Simulation summary

Calculations on hexagonal SnTe2 (P63mc, no. 186) with LDA yield a bulk modulus B_0 of 49 GPa. Calculations on TlAlPAs (Pmm2) with GGA-PBEsol yield a bulk modulus B_0 of 63 GPa. With EAM (force field), we obtain for hexagonal Co2AgTi (P-6m2, no. 187) a bulk modulus B_0 of 134 GPa. With PET-OMat-S (machine-learned potential), we obtain for monoclinic AuCo4Al5 (Cm, no. 8) a bulk modulus B_0 of 142 GPa. In experiments on MgGeO3 (Pnma), the bulk modulus is 229 GPa (perovskite). With SevenNet-l3i5 (machine-learned potential), we obtain for perovskite MgGeO3 (Pnma, no. 62) a bulk modulus B_0 of 186 GPa. Calculations on Ta4AlGeC2 (P-6m2) with PET-OMat-S (machine-learned potential) yield a bulk modulus B_0 of 195 GPa. With GFN1-xTB (tight binding), we obtain for trigonal In3Ga2AlN6 (P3m1, no. 156) a bulk modulus B_0 of 86 GPa. In experiments on TiO2 (P42/mnm), the bulk modulus is 210.6 GPa (rutile, 298 K, Reuss value from single-crystal elastic constants). Calculations on rutile TiO2 (P42/mnm, no. 136) with GGA-PBE yield a bulk modulus B_0 of 207 GPa.